{"formula": "α-Sn", "sg": "Fd-3m", "case": "no spin", "xc": "r²SCAN+rVV10", "E_form [eV atom⁻¹]": 0.00, "measured": "Sn (gray, Fd-3m): formation enthalpy -2.1 kJ/mol (298 K, relative to white Sn)"}